Simulation summary

According to r2SCAN+rVV10//rev-vdW-DF2, CH3C(C)CCH2* + O* → CH3C(C)CCH* + OH* on Ru(0001) (remark: the same calculation in rev-vdW-DF2 missed its lab check) has an activation barrier with respect to the separately adsorbed reactants of 1.54 eV.

According to optB88-vdW//rev-vdW-DF2, the surface step CH3CH(CH3)O* + N2H4* → CH3CH(CH3)OH* + NH2NH* on the N/Ti-terminated (100) face of TiN (remark: the same calculation in rev-vdW-DF2 missed its lab check; a lower minimum lies just before the saddle; the top lies below the separated reactants or products) has an activation barrier with respect to the separately adsorbed reactants of 0.43 eV.

At the rev-vdW-DF2 level, the Nb(CH3)3Cl2* + Si* -> Nb(CH3)3Cl* + SiCl* step on the Si-terminated NbSi2(10-12) slab (remark: this method missed its lab check; the saddle has no imaginary mode on a rigid slab) shows an activation barrier with respect to the separately adsorbed reactants of 0.50 eV.

At the optB88-vdW//rev-vdW-DF2 level, CH2CHC(O)CHCHCHC* + O* → CH2CHC(O)CHCCHC* + OH* on Ni(111) (remark: the same calculation in rev-vdW-DF2 missed its lab check; close to its periodic image, so may depend on the cell's size) shows an activation barrier with respect to the separately adsorbed reactants of 1.55 eV.